DFT results

Task: estimate the GGA-PBEsol result for an iron-for-nickel substitution (FeNi) (site 1 of 2) in T′-Ni3La4O8 (sublattice concentration 1/6).
Answer: density of states within about 0.4 eV of the Fermi level 0.318 states/eV per atom, spin polarisation near the Fermi level -48.24 %, net spin moment of the cell 5.571 μB and largest spin moment on one atom 2.682 μB

Q: What does HSE12s give for neutral interstitial magnesium (Mg(i)) in Au4MgBa2Ge3 (P-4m2) (calculated in a cell of 30 atoms)?
A: The density of states within about 0.4 eV of the Fermi level is 0.330 states/eV per atom.

Q: What does optPBE-vdW give for a neutral germanium monovacancy (VGe) (next to 4 Ni, 4 Pd and 1 Si) in Ni2PdGe2Si (P4mm) (calculated in a cell of 24 atoms)?
A: The density of states within about 0.4 eV of the Fermi level is 0.499 states/eV per atom.

Task: estimate the r2SCAN meta-GGA result for CaLaIr4P4 (P4/mmm).
Answer: density of states within about 0.4 eV of the Fermi level 0.457 states/eV per atom

Task: estimate the r2SCAN+rVV10 result for a neutral aluminum-on-iron antisite defect (AlFe) in AlPd6Fe (P4/mmm) (calculated in a cell of 32 atoms).
Answer: density of states within about 0.4 eV of the Fermi level 0.684 states/eV per atom, spin polarisation near the Fermi level -13.01 %, net spin moment of the cell 14.26 μB and largest spin moment on one atom 3.601 μB

Task: estimate the r2SCAN meta-GGA result for an arsenic-for-germanium substitution (AsGe) in Fe2YGe2 (I4/mmm) (dopant: As, 25%).
Answer: density of states within about 0.4 eV of the Fermi level 0.758 states/eV per atom, spin polarisation near the Fermi level -41.16 %, net spin moment of the cell 8.02 μB and largest spin moment on one atom 2.136 μB

Task: estimate the HSE06 hybrid DFT result for Ga4Co2Mg2CaSr (P4/mmm).
Answer: density of states within about 0.4 eV of the Fermi level 0.230 states/eV per atom, spin polarisation near the Fermi level 48.43 % and largest spin moment on one atom 1.233 μB

Task: estimate the r2SCAN+rVV10 result for a neutral Ca-on-Al antisite (site 3 of 3) in Ca2PtPd3Al4 (P-4m2) (40-atom cell).
Answer: density of states within about 0.4 eV of the Fermi level 0.429 states/eV per atom

Task: estimate the DFT-LDA result for the neutral oxygen interstitial (O(i)) in MoTaCN (P-3m1) (calculated in a cell of 32 atoms).
Answer: density of states within about 0.4 eV of the Fermi level 0.347 states/eV per atom

Q: What does HSE06 hybrid DFT give for the neutral hydrogen interstitial (H(i)) in Y8As3PS3 (R-3m) (calculated in a cell of 30 atoms)?
A: The density of states within about 0.4 eV of the Fermi level is 0.297 states/eV per atom.

Q: What does optB88-vdW give for Pd substituting for Ni (site 1 of 3) in TaNi7 (P-6m2) (1 in 21)?
A: The density of states within about 0.4 eV of the Fermi level is 1.367 states/eV per atom.

Task: estimate the EV93 result for Co4FeCr3 (Fmm2).
Answer: density of states within about 0.4 eV of the Fermi level 1.065 states/eV per atom

Q: What does GGA-PBEsol give for a neutral iron-on-tin antisite defect (FeSn) in Sn2Pd9Fe (P4/mmm) (calculated in a cell of 24 atoms)?
A: The density of states within about 0.4 eV of the Fermi level is 0.785 states/eV per atom, the spin polarisation near the Fermi level is -24.44 %, the net spin moment of the cell is 13.4 μB and the largest spin moment on one atom is 3.421 μB.

Task: estimate the HSE06 hybrid DFT result for PtRu2Nb (P4/mmm).
Answer: density of states within about 0.4 eV of the Fermi level 0.512 states/eV per atom

Task: estimate the r2SCAN+SOC result for a neutral Cu vacancy in PtPd4Cu4 (I4/mmm) (27-atom cell).
Answer: density of states within about 0.4 eV of the Fermi level 0.935 states/eV per atom

Task: estimate the GGA-PBEsol result for a strontium-for-barium substitution (SrBa) (site 2 of 3) in Ti4LaBa3O12 (P4/mmm) (sublattice concentration 1/6).
Answer: density of states within about 0.4 eV of the Fermi level 0.186 states/eV per atom

Q: What does GGA-PBEsol give for a neutral barium monovacancy (VBa) in Ba6Na16N (Im-3m) (calculated in a cell of 46 atoms)?
A: The density of states within about 0.4 eV of the Fermi level is 0.752 states/eV per atom.

Q: What does DFT-LDA give for a lead-for-indium substitution (PbIn) (site 3 of 3) in AlIn4Mg3Ba2 (P-4m2) (sublattice concentration 1/16)?
A: The density of states within about 0.4 eV of the Fermi level is 0.433 states/eV per atom.

Q: What does GGA-PBEsol give for a neutral nickel monovacancy (VNi) (site 2 of 2) in Ni6TaHf (P-6m2) (calculated in a cell of 24 atoms)?
A: The density of states within about 0.4 eV of the Fermi level is 0.503 states/eV per atom.

Task: estimate the HSE12s result for a neutral titanium-on-tantalum antisite defect (TiTa) in Ir2TaTi5 (P-4m2) (calculated in a cell of 32 atoms).
Answer: density of states within about 0.4 eV of the Fermi level 0.848 states/eV per atom

Q: What does vdW-DF-cx give for V2W2BC3 (Cm)?
A: The density of states within about 0.4 eV of the Fermi level is 0.515 states/eV per atom.

Q: What does OFR2 give for a neutral calcium-on-zinc antisite defect (CaZn) in Zn2CaSrSi2 (P-3m1) (calculated in a cell of 24 atoms)?
A: The density of states within about 0.4 eV of the Fermi level is 0.307 states/eV per atom.

Q: What does MS2 give for Pt substituting for Cu (site 2 of 5) in Cu5Al11 (P4mm) (20% Pt)?
A: The density of states within about 0.4 eV of the Fermi level is 0.349 states/eV per atom.

Q: What does HLE17 give for a neutral gold-on-magnesium antisite defect (AuMg) (next to 5 Au, 4 Mg and 4 Zr) in Au2ZrMg3 (Pmc21) (calculated in a cell of 24 atoms)?
A: The density of states within about 0.4 eV of the Fermi level is 0.515 states/eV per atom.

Q: What does r2SCAN meta-GGA give for a neutral gold-on-antimony antisite defect (AuSb) in AuTi4C2Sb (P-6m2) (calculated in a cell of 32 atoms)?
A: The density of states within about 0.4 eV of the Fermi level is 0.585 states/eV per atom.

Task: estimate the r2SCAN+D3(BJ)-ATM result for Al2Ag2La (Fmmm).
Answer: density of states within about 0.4 eV of the Fermi level 0.533 states/eV per atom

Q: What does GGA-PBEsol give for a gold-for-nickel substitution (AuNi) in SnNiSc (F-43m) (sublattice concentration 1/8)?
A: The density of states within about 0.4 eV of the Fermi level is 0.861 states/eV per atom.

Q: What does AM05 give for a bismuth-for-tin substitution (BiSn) in Sn2Rh (Fm-3m) (sublattice concentration 1/16)?
A: The density of states within about 0.4 eV of the Fermi level is 0.371 states/eV per atom.

Q: What does OFR2 give for an iodine-for-selenium substitution (ISe) (next to 1 Pd and 3 Rh) in PdRh5Se8 (F222) (sublattice concentration 1/16)?
A: The density of states within about 0.4 eV of the Fermi level is 0.541 states/eV per atom.

Q: What does HSE06 hybrid DFT give for a neutral zinc monovacancy (VZn) (site 2 of 3) in Zn3Pt (C2/m) (calculated in a cell of 32 atoms)?
A: The density of states within about 0.4 eV of the Fermi level is 0.257 states/eV per atom.

Q: What does r2SCAN+rVV10 give for a neutral lithium-on-titanium antisite defect (LiTi) in O3-TiLiS2 (calculated in a cell of 52 atoms)?
A: The density of states within about 0.4 eV of the Fermi level is 0.435 states/eV per atom.

Q: What does r2SCAN meta-GGA give for Al5Ag2Ni (R3m)?
A: The density of states within about 0.4 eV of the Fermi level is 0.406 states/eV per atom.